DFT results

DFT (r2SCAN) predicts that a Zn atom (bonded to 4 O; 3.45 Å from the defect) at interstitial H (charge -1; as a hydroxyl; nearest metals Ga at 2.6 Å, Zn at 2.6 Å, Zn at 2.7 Å, In at 3.0 Å and Ga at 3.2 Å) in InGaZnO<sub>4</sub> with an amorphous structure (remark: such values missed their lab check; a learned potential made the glass; it may ionize in a larger cell; metals trap two of the electrons, and in HSE06 such forms are almost never as stable as charge +1; includes a lasting rearrangement of the glass) has a nuclear quadrupole coupling constant C_Q of ⁶⁷Zn of 19.9 MHz and a quadrupole asymmetry parameter η of 0.44.